DFT results

crystal, case, method, remark, result
CH2CHCCH2 adsorbate on Ir(111), -, rev-vdW-DF2, this method missed its lab check, "E_f (vs. CH4(g), H2(g)) 2.52 eV"
Ru(0001) (clean surface), "tetrakis(dimethylamido)hafnium adsorbed on a full inhibitor layer of bis(dimethylamino)dimethylsilane (bound by SiMe2(NMe2)2 → SiC6H17N2* + ½ H2; 1.9 per nm²), less one molecule per cell,, 1.57 nm² supercell, gas pressure 10 Pa", transition-state theory on rev-vdW-DF2//r2SCAN+rVV10, not checked against measurements; with estimated vibrations, "common logarithm of the fraction of sites occupied by the intact molecule at equilibrium at 250 °C, disregarding reactions -6.4"
α-As2Se3, "Ge incorporated on the As sublattice (Ge_As), Wyckoff position 4e, coordinated by 3 Se at 2.42 Å on average", r2SCAN+rVV10 with HSE06 band edges, this method missed its lab check, highest stable charge state 1 e; lowest value of q among the stable charge states -1 e
amorphous Si3N4 with 4.3×10¹⁴ cm⁻² NH2 and 4.3×10¹⁴ cm⁻² NH, "hydridodimethylaluminium adsorbed, 1.16 nm² supercell, gas pressure 10 Pa", transition-state theory on rev-vdW-DF2//r2SCAN+rVV10, not checked against measurements; one patch of a glass that a learned potential made; the slab has a lower form, "common logarithm of the fraction of sites occupied by the intact molecule at equilibrium at 250 °C, disregarding reactions -0.1"
Ni(PF3)4 on Al/Ni-terminated NiAl(110) with 12.2 preadsorbed Al atoms/nm², in-plane cell area 1.64 nm², RPBE//rev-vdW-DF2, the same calculation in rev-vdW-DF2 missed its lab check on clean surfaces, E_ads (negative if bound) 0.20 eV; shift in adsorption energy vs. the clean surface (positive if weaker) 0.02 eV
"hydrogenated amorphous silicon carbide (a-SiC:H, 42 at.% H, Si40C44H60 cell)", "one N2 molecule, bottleneck in one glass cell, ring composition 9 Si + 9 C, center-to-nearest-atom distance 1.51 Å in the unperturbed host, shortest contact r(N···H) = 1.86 Å", PBE0-D3(BJ) on r2SCAN+rVV10 geometries, "not checked against measurements; the glass is a bond-switching model; the top is approximate, as no saddle converged", "percolation barrier for permeation through the glass, measured from the free gas 1.88 eV; E_TS − E_min for diffusion (TS: highest point of the easiest path through the glass, min: lowest-energy site) 2.20 eV"
In-Ga-O in the amorphous phase (In:Ga at. ratio 1:1), "O atom (bonded to 3 In and 1 Ga; 3.06 Å from the defect) at an O vacancy (charge +2; the missing O was bonded to 1 In and 3 Ga; nearest metals In at 2.0 Å, Ga at 2.3 Å, Ga at 2.5 Å, Ga at 2.6 Å and Ga at 2.9 Å)", r2SCAN, such values missed their lab check; a learned potential made the glass, C_Q(¹⁷O) 2.83 MHz; electric field gradient asymmetry parameter 0.69
baddeleyite-type HfO2, "Hg incorporated on the Hf sublattice (Hg_Hf), spin-polarized, total moment 1 μB at charge state -3 and 0 μB at charge state -4, not the lowest-energy structure but a metastable one at charge state -4", r2SCAN, one charge is never the lowest (negative U); this method missed its lab check, (3-/4-) defect level above the top of the valence band 4.13 eV; (3-/4-) defect level below the bottom of the conduction band 0.46 eV
orthorhombic Hf0.5Zr0.5O2(100) on amorphous SiO2, O atom (bonded to 2 Si at 1.60 to 1.63 Å with an angle of 139°; 2.0 Å into the amorphous SiO2 from the interface) in a stack, HSE06 ΔSCF, atoms' shifts narrowly missed their lab check; one small model of the interface; the alloy is an ordered stand-in; includes this model's interface dipole, O 1s CLS (ref. mean BE inside o-Hf0.5Zr0.5O2) 1.05 eV
"bare CoSi2(111), ending in a Si-Co-Si trilayer", "Cl atom (bonded to Si and Co of the surface) of reacted SiMeCl3 (split into CH3Cl2Si (on Co and Si) and Cl (on Co and Si)), coverage 0.91 per nm²", r2SCAN+rVV10, other products may be lower, "chlorine–silicon bond distance to the surface 2.17 Å; chlorine–cobalt bond distance to the surface 2.41 Å; height along the surface normal, measured from the adsorbate-free slab's topmost heavy atom 1.7 Å"
MgCp2 adsorbed on α-quartz SiO2(0001) with 9.7 geminal silanols per nm², associative (non-dissociative) adsorption at 0.70 nm⁻², r2SCAN+rVV10, -, "substrate deformation energy E_def,sub 0.01 eV; deformation energy of the adsorbate 0.05 eV; interaction energy of the deformed adsorbate and surface -0.57 eV; adsorption energy contribution from nonlocal vdW correlation -0.40 eV"
F on O's site in amorphous In-Ga-Zn oxide (In:Ga:Zn = 2:2:1), "at an O site originally bonded to In at 2.10 Å, In at 2.11 Å, In at 2.16 Å, In at 2.65 Å, Fermi level at the conduction band minimum, against ½F2 and ½O2", DD-PBE0, a learned potential made the glass; not checked against measurements; one site in one model; includes a lasting rearrangement of the glass, formation energy in charge state +1 -0.45 eV; formation energy in charge state -1 -0.53 eV